Formula & Symmetry & System & Theory & S–Ni bond length at the defect (64-site supercell, single k-point) [Å] & net μ$_{spin}$ [Bohr magnetons] \\
\hline
diamond cubic elemental silicon & Fd$\bar{3}$m, #227 & S–Ni complex (S$_\text{Si}$–Ni$_\text{i}$), Cs geometry, charge q = 0 & r²SCAN & 2.179 & 0 \\